DFT results

Calculations on CsScTe2 (P63/mmc) with HSEsol yield a lowest zone-center optical phonon frequency (negative if imaginary) of 32.35 cm⁻¹.
Calculations on rhombohedral Ca1 H2 Pt1 (R-3m, rhombohedral) with r2SCAN meta-GGA yield a formation enthalpy of -0.65 eV atom⁻¹.